Computed values

According to r²SCAN+rVV10, La:Hf0.5Zr0.5O2 in the antipolar Pbca phase, 6.25 cation% La, with compensating V_O on 1.56% of O sites (in-plane cell vectors of the polar phase's (111) plane scaled by +2% biaxial strain, own orientation of lowest energy, one special quasi-random Hf15Zr15La2O63 cell) has a mean q_B(La) of 2.15 e, a mean q_B(Hf) of 2.73 e, a mean q_B(Zr) of 2.68 e and a mean q_B(O) of -1.36 e.